Formula	Space group	Case	Theory	Remark	Result
β-Si3N4	P63/m	As on Si's site, charge -1, As relaxed off the site, like an interstitial beside a vacancy	r2SCAN + T-matrix	not checked against measurements; the defect's scattering is probably a little low; a charged defect's resonance can depend on the cell's size; this method makes the pure crystal's conductivity far too high	minimum resonant phonon-scattering frequency, sharp or broad, from the phase shifts δ(ω) 4.3 THz
TiAl (titanium aluminide)	P4/mmm	diffusion of interstitial Br, at the highest saddle for diffusion in three dimensions, Br next to 3 Al and 3 Ti, host Al/Ti displaced off the lattice sites	DFT-r2SCAN	run without spin, though r2SCAN would give the crystal moments; rough, from a coarse k-mesh	trace of the relaxation volume tensor 30.2 Å³
a free-standing (-101) film of 8 cation layers cut from monoclinic (P21/c) HfO2	-	with 3 NH3 taken up on each face per 35 Å² cell	r2SCAN+rVV10	not checked against measurements	average bond length d_avg between surface NH2 and its 2 coordinating cations 2.29 Å; average Bader charge on surface NH2 groups coordinated to 2 metal atoms -0.64 e; average Bader charge of surface NH3 not bonded to any cation 0.01 e; mean cation–NH3 bond distance for 1-fold coordinated NH3 at the surface 2.35 Å; net Bader charge averaged over surface NH3 units each bonded to 1 metal ion 0.06 e; mean bond length of surface oxygen with 3 cation neighbours 2.09 Å
polar orthorhombic (Pca21) HfO2 with La on 6.25% of the cation sites and Nb on 6.25% of the cation sites	-	clamped to the polar phase's (001) plane at +2% biaxial strain, in its own lowest orientation, one quasi-random Hf28La2Nb2O64 cell	r2SCAN+rVV10	-	mean net Bader charge of La 2.15 e; mean net Bader charge of Hf 2.73 e; mean net Bader charge of Nb 2.87 e; mean net Bader charge of O -1.35 e